Calculated properties

surface reaction cyclo[C(C(CH3)2)CHCHC(CH3)CHCH](a) → cyclo[C(C(CH2)(CH3))CHCHC(CH3)CHCH](a) + H(a) on the Ru(0001) facet; optB88-vdW//rev-vdW-DF2 (remark: the same calculation in rev-vdW-DF2 missed its lab check); activation barrier from the adsorbed reactant: 0.73 eV
dissociation of adsorbed MoOBr2 into adsorbed MoOBr and Br on Mo(110); optB88-vdW//rev-vdW-DF2 (remark: the same calculation in rev-vdW-DF2 missed its lab check); activation barrier from the adsorbed reactant: 0.10 eV
CCHC(O)CHCC* → CCHC(O)CHC* + C* on Rh(211); optB88-vdW//rev-vdW-DF2 (remark: the same calculation in rev-vdW-DF2 missed its lab check); activation barrier from the adsorbed reactant: 1.10 eV
surface reaction CH3CH(ads) → CH2CH(ads) + H(ads) on C49-TiSi2(021) with Si termination (lattice parameters a < c < b); r²SCAN+rVV10//rev-vdW-DF2 (remark: the same calculation in rev-vdW-DF2 missed its lab check); activation barrier from the adsorbed reactant: 0.60 eV
dissociation of adsorbed CHCH(O)CHC into adsorbed CCHCH(C)O and H on Ir(111); r²SCAN+rVV10//rev-vdW-DF2 (remark: the same calculation in rev-vdW-DF2 missed its lab check); activation barrier from the adsorbed reactant: 0.52 eV